Simulation summary

| Compound | Symmetry | Case | Functional | Remark | Hole eff. mass (directional harmonic avg.) [m_e] |
|---|---|---|---|---|---|
| KH3F4 | R-3c | +3% uniaxial strain parallel to [1-100] | DFT (PBE) | doubtful | 8.422 |
| NaLaHf2O6 | Fm-3m | - | DFT (PBE) | doubtful | 1.500 |